formula & method & Ir-C bond length in the first product (bond formed by the reaction) [Å] & Ir-C Mayer BO (bond formed, product 1) & Hirshfeld atomic charge of iridium in product 1 [e] & distance between the newly bonded In and F atoms in the second product [Å] & Mayer bond order of the new In-F bond in the second product & Hirshfeld atomic charge of In in the second reaction product [e] \\
\hline
the gas-phase ligand exchange IrF6 + In(CH3)3 → Ir(CH3)F5 + In(CH3)2F & ωB97X-D3(BJ) & 2.06 & 0.98 & 0.80 & 1.98 & 0.78 & 0.68 \\